DFT results

[OFR2] C2H10N2OSe3W (space group P2_1/c), at the lattice parameters of C2H10N2OS3W: m_e* = 2.77 m0
[rSCAN] CFN (space group Imm2), P = 3 GPa: m_e* = 0.77 m0
[DFT-PBEsol] CaSiP2O8 (space group C2/c): m_e* = 0.51 m0
[rVV10] C6H14N4O6 (space group P2_1/c) (remark: doubtful): m_e* = 8.12 m0
[DFT-r2SCAN] SrHfO3 (space group Cmcm): m_e* = 0.55 m0
[DFT (LDA)] ZnAl4P4S (space group R3m): m_e* = 0.34 m0
[DFT-r2SCAN] CsIO3 (space group R3m) (remark: doubtful: two programs disagree under PBEsol): m_e* = 0.62 m0
[LAK] Pb3Hf2S7 (space group I4/mmm) (remark: doubtful: the result may have an error that comes from the set-up or the analysis): m_e* = 0.32 m0